Formula & Case & Method & Remark & Result \\
\hline
gaseous SbH2Et & name: ethyldihydridoantimony & binary-encounter-Bethe (BEB) theory on Hartree-Fock orbitals with an ωB97M-V threshold & this method missed its lab check & peak total electron-impact ionization cross section 11.1 Å² \\
gaseous Be(OH) & name: hydroxoberyllium & binary-encounter-Bethe (BEB) theory on G0W0 levels//ωB97X-D3(BJ) & this method missed its lab check & peak total electron-impact ionization cross section 4.12 Å² \\
gaseous SiCl3Br & name: bromotrichlorosilane & binary-encounter-Bethe (BEB) theory on Hartree-Fock orbitals with an ωB97M-V threshold & this method missed its lab check & peak total electron-impact ionization cross section 15.0 Å² \\
gaseous Al(SiMe3)Cl & name: chloro(trimethylsilyl)aluminium & binary-encounter-Bethe (BEB) theory on Hartree-Fock orbitals with an ωB97M-V threshold & this method missed its lab check & peak total electron-impact ionization cross section 18.7 Å² \\
gaseous ZnMe(CF3) & name: methyl(trifluoromethyl)zinc & binary-encounter-Bethe (BEB) theory on G0W0 levels//ωB97X-D3(BJ) & this method missed its lab check & peak total electron-impact ionization cross section 11.1 Å² \\
gaseous BOI & name: iodooxoboron & binary-encounter-Bethe (BEB) theory on Hartree-Fock orbitals with an ωB97M-V threshold & this method missed its lab check & peak total electron-impact ionization cross section 7.33 Å² \\
gaseous SbF2Cl & name: chlorodifluoroantimony & binary-encounter-Bethe (BEB) theory on G0W0 levels//ωB97X-D3(BJ) & this method missed its lab check & peak total electron-impact ionization cross section 9.17 Å² \\
gaseous AsH2(hmds) & name: (bis(trimethylsilyl)amino)arsine & binary-encounter-Bethe (BEB) theory on G0W0 levels//ωB97X-D3(BJ) & this method missed its lab check & peak total electron-impact ionization cross section 33.5 Å² \\
gaseous ZnHPh & name: hydrido(phenyl)zinc & binary-encounter-Bethe (BEB) theory on G0W0 levels//ωB97X-D3(BJ) & this method missed its lab check & peak total electron-impact ionization cross section 17.4 Å² \\
gaseous OsF4 & name: osmium tetrafluoride & binary-encounter-Bethe (BEB) theory on G0W0 levels//ωB97X-D3(BJ) & not checked against measurements; a ground state's spin is unsure & peak total electron-impact ionization cross section 9.53 Å²; electron energy at the peak of the ionization cross section 110 eV \\
gaseous IrHF & name: fluorohydridoiridium & binary-encounter-Bethe (BEB) theory on G0W0 levels//ωB97X-D3(BJ) & not checked against measurements; a ground state's spin is unsure & peak total electron-impact ionization cross section 8.60 Å²; electron energy at the peak of the ionization cross section 80 eV \\
gaseous Y(OEt)3 & name: triethoxoyttrium & binary-encounter-Bethe (BEB) theory on G0W0 levels//ωB97X-D3(BJ) & not checked against measurements & peak total electron-impact ionization cross section 28.5 Å²; electron energy at the peak of the ionization cross section 78 eV \\
gaseous ScF2 & name: scandium difluoride & binary-encounter-Bethe (BEB) theory on G0W0 levels//ωB97X-D3(BJ) & not checked against measurements & peak total electron-impact ionization cross section 6.36 Å²; electron energy at the peak of the ionization cross section 96 eV \\
gaseous AlH2(NMe2) & name: (dimethylamido)dihydridoaluminium & binary-encounter-Bethe (BEB) theory on G0W0 levels//ωB97X-D3(BJ) & this method missed its lab check & peak total electron-impact ionization cross section 12.5 Å² \\
gaseous CoF(CO) & name: carbonylfluorocobalt & binary-encounter-Bethe (BEB) theory on G0W0 levels//ωB97X-D3(BJ) & not checked against measurements & peak total electron-impact ionization cross section 8.20 Å²; electron energy at the peak of the ionization cross section 110 eV \\
gaseous NiCl2(NHMe2) & name: dichloro(dimethylamine)nickel & binary-encounter-Bethe (BEB) theory on G0W0 levels//ωB97X-D3(BJ) & not checked against measurements & peak total electron-impact ionization cross section 18.0 Å²; electron energy at the peak of the ionization cross section 81 eV \\
gaseous TeBr2 & name: tellurium dibromide & binary-encounter-Bethe (BEB) theory on Hartree-Fock orbitals with an ωB97M-V threshold & this method missed its lab check & peak total electron-impact ionization cross section 12.9 Å² \\
gaseous GaBr3(SMe2) & name: tribromo(dimethyl sulfide)gallium & binary-encounter-Bethe (BEB) theory on G0W0 levels//ωB97X-D3(BJ) & this method missed its lab check & peak total electron-impact ionization cross section 25.4 Å² \\
gaseous CuCp(C2H4) & name: (cyclopentadienyl)(ethylene)copper & binary-encounter-Bethe (BEB) theory on G0W0 levels//ωB97X-D3(BJ) & not checked against measurements & peak total electron-impact ionization cross section 21.3 Å²; electron energy at the peak of the ionization cross section 82 eV \\
gaseous GaCl2(hfac) & name: dichloro(hexafluoroacetylacetonato)gallium & binary-encounter-Bethe (BEB) theory on G0W0 levels//ωB97X-D3(BJ) & this method missed its lab check & peak total electron-impact ionization cross section 25.6 Å² \\
gaseous Nb(OMe) & name: methoxoniobium & binary-encounter-Bethe (BEB) theory on G0W0 levels//ωB97X-D3(BJ) & not checked against measurements & peak total electron-impact ionization cross section 12.2 Å²; electron energy at the peak of the ionization cross section 66 eV \\
gaseous BF2Br & name: bromodifluoroborane & binary-encounter-Bethe (BEB) theory on G0W0 levels//ωB97X-D3(BJ) & this method missed its lab check & peak total electron-impact ionization cross section 7.39 Å² \\
gaseous CO & name: carbon monoxide & binary-encounter-Bethe (BEB) theory on G0W0 levels//ωB97X-D3(BJ) & this method missed its lab check & peak total electron-impact ionization cross section 2.76 Å² \\
gaseous Se(NH2) & name: amidoselenium & binary-encounter-Bethe (BEB) theory on Hartree-Fock orbitals with an ωB97M-V threshold & this method missed its lab check; its ionization threshold is unsure & peak total electron-impact ionization cross section 7.00 Å² \\